DFT results

PdTl2F8 (space group C2/m) by DFT (r2SCAN) -> hole mass (along c) 2.1 m_e, hole mass (normal to the bc plane) 36 m_e
Sr2CrRuO6 (space group C2/m) by r2SCAN+U -> hole mass (at 3° from c) 2.6 m_e, hole mass (along b) 2.8 m_e, hole mass (at 3° from the normal to the bc plane) 3.9 m_e
BaGd2PdO5 (space group P4/mbm) by DFT (r2SCAN) -> hole mass (in the ab plane) 3.6 m_e, hole mass (along c) 2.6 m_e
ScLuS2Br2 (space group Pmm2) by r2SCAN+rVV10 -> hole mass (along a) 0.49 m_e, hole mass (along b) 0.60 m_e, hole mass (along c) 5.2 m_e
Y2HoCs3Se6 (space group C2/m) by r2SCAN+rVV10 -> hole mass (along a) 0.56 m_e, hole mass (along b) 0.56 m_e, hole mass (normal to the ab plane) 4.0 m_e
NpNaKSe3 (space group P2_1/m) by r2SCAN+rVV10 -> hole mass (along b) 0.85 m_e, hole mass (at 10° from [101]) 5.1 m_e, hole mass (at 25° from [10−1]) 15 m_e
C10H6N2S3 (space group P2_1) by r2SCAN+rVV10 -> hole mass (along a) 1.4 m_e
MnPbCl5 (space group C2/c) by r2SCAN+U+rVV10 -> hole mass (at 18° from c) 0.71 m_e, hole mass (along b) 1.7 m_e, hole mass (at 18° from the normal to the bc plane) 2.8 m_e
As2O5 (space group P4_12_12) by DFT (r2SCAN) -> hole mass (in the ab plane) 6.5 m_e, hole mass (along c) 3.5 m_e
Li3Cr2P2O8F2 (space group P-1) by r2SCAN+U -> hole mass (at 3° from c) 3.9 m_e, hole mass (at 10° from the normal to the ac plane) 20 m_e
ScInSnI6 (space group P312) by r2SCAN+rVV10 -> hole mass (in the ab plane) 0.97 m_e, hole mass (along c) 3.4 m_e
MnP4O12 (space group Pbcn) by r2SCAN+U -> hole mass (along a) 21 m_e, hole mass (along c) 21 m_e
O-form P2O5 by DFT (r2SCAN) -> hole mass (along c) 5.5 m_e, hole mass (along b) 11 m_e, hole mass (along a) 26 m_e
C6H12N2S2 (space group P2_1/c) by r2SCAN+rVV10 -> hole mass (along b) 1.4 m_e, hole mass (at 6° from the normal to the ab plane) 2.7 m_e, hole mass (at 6° from a) 3.5 m_e
ordered NaTa0.5Nb0.5N2 (space group P2/m) by DFT (r2SCAN) -> hole mass (along a) 0.28 m_e, hole mass (along b) 0.28 m_e, hole mass (normal to the ab plane) 16 m_e
U2Cs2O5F2 (space group C2/m) by r2SCAN+U -> hole mass (along b) 14 m_e